Within DFT (r2SCAN), RuTa₄Hf [P4mm] is found to have a modulus of rigidity (G) of 84 GPa and a tensile modulus of 221 GPa.